{"formula": "orthorhombic NiPt2Co2Fe11", "sg": "Pmm2, No. 25", "xc": "mBEEF", "density of states within about 0.4 eV of the Fermi level [states/eV per atom]": 0.658, "spin polarisation near the Fermi level [%]": -57.81, "largest spin moment on one atom [μB]": 3.077}
{"formula": "cubic gold", "sg": "Im-3m, No. 229", "case": "Ge at a substitutional site, 1 in 32", "xc": "r2SCAN+SOC", "density of states within about 0.4 eV of the Fermi level [states/eV per atom]": 0.285}
{"formula": "hexagonal Ni6Pt2LaCaB2", "sg": "P6/mmm, No. 191", "case": "neutral antisite B on the Pt sublattice, 36-atom cell", "xc": "SG4", "density of states within about 0.4 eV of the Fermi level [states/eV per atom]": 0.452}
{"formula": "orthorhombic Ga4RuFe3In4", "sg": "Imm2, No. 44", "xc": "GGA-PBEsol", "density of states within about 0.4 eV of the Fermi level [states/eV per atom]": 0.723, "spin polarisation near the Fermi level [%]": -12.78, "largest spin moment on one atom [μB]": 1.371}
{"formula": "cubic Pd2Li", "sg": "Fd-3m, No. 227", "case": "neutral antisite Pd on the Li sublattice, 24-atom cell", "xc": "GGA-PBEsol", "density of states within about 0.4 eV of the Fermi level [states/eV per atom]": 0.615}
{"formula": "tetragonal In4AgNi", "sg": "P4/mmm, No. 123", "case": "neutral In vacancy, 24-atom cell", "xc": "vdW-DF3-opt2", "density of states within about 0.4 eV of the Fermi level [states/eV per atom]": 0.437}
{"formula": "monoclinic Ga3In3N4As2", "sg": "Cm, No. 8", "xc": "TASK", "density of states within about 0.4 eV of the Fermi level [states/eV per atom]": 0.054}
{"formula": "tetragonal Ru3NbSi2", "sg": "P4/mmm, No. 123", "case": "W atom occupying a Nb lattice site, 1 in 4", "xc": "SOGGA", "density of states within about 0.4 eV of the Fermi level [states/eV per atom]": 0.549}
{"formula": "monoclinic TaZr5AsN5", "sg": "Cm, No. 8", "case": "close pair", "xc": "GGA-PBEsol", "density of states within about 0.4 eV of the Fermi level [states/eV per atom]": 0.343, "interaction energy of the pair (negative for attraction) [eV]": -1.277}
{"formula": "monoclinic Mo5W11", "sg": "Pm, No. 6", "case": "neutral W vacancy (site 3 of 8), 32-atom cell", "xc": "r2SCAN+D3(BJ)-ATM", "density of states within about 0.4 eV of the Fermi level [states/eV per atom]": 0.472}
{"formula": "tetragonal ZnCoHfSc", "sg": "P4mm, No. 99", "xc": "PBEsol+SOC", "density of states within about 0.4 eV of the Fermi level [states/eV per atom]": 0.767, "largest orbital moment on one atom, in size [μB]": 0.024}
{"formula": "orthorhombic yttrium nickelate", "sg": "Pnma, No. 62", "experiment": "YNiO3 (monoclinic perovskite, P21/c): ordered moment = 1.4 μB (for Ni, Ni2+ site of charge-disproportionated structure)", "xc": "GGA-PBEsol", "density of states within about 0.4 eV of the Fermi level [states/eV per atom]": 0.308, "spin polarisation near the Fermi level [%]": -4.02, "largest spin moment on one atom [μB]": 0.589}
{"formula": "tetragonal Mo2NbVO10", "sg": "P4mm, No. 99", "case": "neutral O vacancy (next to 1 Nb), 28-atom cell", "xc": "LDA", "density of states within about 0.4 eV of the Fermi level [states/eV per atom]": 0.408, "spin polarisation near the Fermi level [%]": -1.96, "net spin moment of the cell [μB]": 0.496, "largest spin moment on one atom [μB]": 0.308}
{"formula": "Ga3BNAs3", "sg": "P1", "xc": "LDA", "density of states within about 0.4 eV of the Fermi level [states/eV per atom]": 0.109}
{"formula": "Ba4GeP", "sg": "P4/mmm", "case": "Cl substituting for P, 1 in 4", "xc": "HSE12s", "density of states within about 0.4 eV of the Fermi level [states/eV per atom]": 0.554}
{"formula": "tetragonal Ga3RhSr", "sg": "I4mm, No. 107", "xc": "GGA-PBEsol", "density of states within about 0.4 eV of the Fermi level [states/eV per atom]": 0.496}
{"formula": "trigonal AlMo3W2N6", "sg": "P3m1, No. 156", "case": "neutral antisite W on the Al sublattice, 48-atom cell", "xc": "GGA-PBEsol", "density of states within about 0.4 eV of the Fermi level [states/eV per atom]": 0.543}
{"formula": "Ir4InSe8", "sg": "I-4m2", "xc": "HSE", "density of states within about 0.4 eV of the Fermi level [states/eV per atom]": 0.497}
{"formula": "tetragonal Zr5Sc4", "sg": "I4/mmm, No. 139", "case": "Mo atom occupying a Zr lattice site (next to 4 Sc and 8 Zr), 1 in 15", "xc": "GGA-PBEsol", "density of states within about 0.4 eV of the Fermi level [states/eV per atom]": 1.388}
{"formula": "trigonal W5V2C2N5", "sg": "P3m1, No. 156", "case": "Ti atom occupying a W lattice site (site 3 of 5), 20% Ti", "xc": "GGA-PBEsol", "density of states within about 0.4 eV of the Fermi level [states/eV per atom]": 0.433}
{"formula": "orthorhombic Al3PtTi2", "sg": "Imma, No. 74", "case": "neutral Ti vacancy (next to 10 Al and 2 Ti), 24-atom cell", "xc": "WC", "density of states within about 0.4 eV of the Fermi level [states/eV per atom]": 0.657}
{"formula": "rhombohedral Al4Rh3", "sg": "R-3m, No. 166", "case": "neutral H in an interstitial position, 28-atom cell", "xc": "HISS", "density of states within about 0.4 eV of the Fermi level [states/eV per atom]": 0.307}
{"formula": "orthorhombic PtNbGe", "sg": "Pnma, No. 62", "xc": "HSEsol", "density of states within about 0.4 eV of the Fermi level [states/eV per atom]": 0.425}
{"formula": "Ti3CoAl8", "sg": "P2/m", "case": "neutral Al vacancy (site 3 of 5), 24-atom cell", "xc": "r²SCAN", "density of states within about 0.4 eV of the Fermi level [states/eV per atom]": 0.533}